1. Gd3LaO6 (#6): GGA-PBE lowest zone-centre optic mode frequency (negative when imaginary) 73.47 cm⁻¹
2. MnFe (#221): CHGNet 0.3.0 (machine-learned potential) lowest zone-centre optic mode frequency (negative when imaginary) 91.09 cm⁻¹
3. AlBi2ScO6 (#146): GGA-PBE lowest zone-centre optic mode frequency (negative when imaginary) 92.81 cm⁻¹
4. CdZnSeTe (P3m1), -1.5% uniaxial strain along [1-100]: PET-MAD-S 1.6 (machine-learned potential) lowest zone-centre optic mode frequency (negative when imaginary) 37.34 cm⁻¹